Simulation summary

[PBE0] ZnSb2Te (space group R3m): theoretical band gap = 0.70 eV
[SevenNet-0 (machine-learned potential)] MgHg5Te6 (space group P3m1): average volume per atom = 36.6 A^3/atom
[DFT-HSE06] LiYbTe2 (space group Fd-3m) (remark: doubtful: two programs disagree under PBEsol; 4f levels left out): theoretical band gap = 1.62 eV
[DFT-HSE06] V6WFe (space group Amm2), -0.5% equibiaxial strain in (001): theoretical band gap = 0.00 eV
[DFT (LDA)] L12 AgCu3 (space group Pm-3m) (remark: without LO-TO splitting): highest optical phonon frequency at Γ = 261 cm-1
[LDA (VWN)] SrBa2Te3 (space group P-3m1): harmonic mean of the directional hole effective masses = 0.362 m_e
[DFT-HSE06] CrZn (space group P4/nmm), at the lattice parameters of CrAl: theoretical band gap = 0.00 eV
[r2SCAN+D3(BJ)] SeOH2 (space group Pca21), at 1.5 GPa: harmonic mean of the directional hole effective masses = 1.738 m_e
[WC] CaAgSe2 (space group P4/mmm): near-Fermi-level density of states (DOS, window half-width ≈ 0.2 eV) = 0.362 states/eV per atom, mean Fermi velocity ⟨v_F⟩ = 6.275 10⁵ m/s, Voigt–Reuss–Hill shear modulus = 21.78 GPa, Hill-averaged Young's modulus = 58.77 GPa, second-order elastic constant C11 = 103.4 GPa, second-order elastic constant C12 = 70.58 GPa
[optB88-vdW] C4H5NO4S (space group P-1): theoretical band gap = 3.72 eV
[HSEsol] C3H5N9 (space group P-1), +1.5% biaxial strain in the (001) plane: theoretical band gap = 4.58 eV
[DFT-r2SCAN] NaRuO3 (space group R-3c) (remark: not the ground state): theoretical density = 5.291 g/cm³, mean nearest-neighbour distance = 2.001 angstrom, a = 5.360 angstrom, unit cell dimension c = 13.02 angstrom, mean Na-site bond distance (CN = 3) = 2.265 angstrom
[DFT-HSE06] anticotunnite lithia, -1.5% equibiaxial strain in (100): conduction-band effective mass = 0.80 m_e
[PET-OMat-S (machine-learned potential)] Ga2AlAs3 (space group I-4m2): softest optical mode frequency at q = 0 (negative if unstable) = 73.09 cm-1
[optB86b-vdW] tungsten digermanide (space group Pnma): near-Fermi-level density of states (DOS, window half-width ≈ 0.4 eV) = 0.142 states/eV per atom
[DFT-r2SCAN] PbBi2HfO6 (space group R3), at the lattice parameters of CaBi2HfO6: second-order elastic constant C33 = 77.12 GPa, second-order elastic constant C44 = 32.43 GPa, Poisson's ratio (Voigt–Reuss–Hill average) = 0.441